DFT (r2SCAN) predicts that a Ga atom (bonded to 4 O; 3.75 Å from the defect) at an O vacancy holding two H (charge 0; as two H on metals; the missing O was bonded to 4 In; nearest metals In at 1.9 Å, In at 2.4 Å, In at 2.6 Å, In at 3.5 Å and In at 3.6 Å) in amorphous mixed oxide of indium, gallium and zinc in the atomic proportions 2:1:1 (remark: not checked against measurements; a learned potential made the glass; includes a lasting rearrangement of the glass; with the core hole its sign may differ) has a Ga 1s BE shift (initial state only) vs. mean Ga BE of the defect-free film of 0.33 eV and an initial-state contribution to the Ga 1s binding energy shift, referenced to the same atom with no defect present of -0.01 eV.
B2GP-PLYP-D3(BJ)//ωB97X-D3(BJ) gives the gas-phase dissociative ionization e⁻ + SiH(NMe2)3 → Si(NMe2)3 + H⁺ + 2 e⁻ (remark: not checked against measurements) a minimum energy thermochemically required for the reaction at 0 K of 17.50 eV.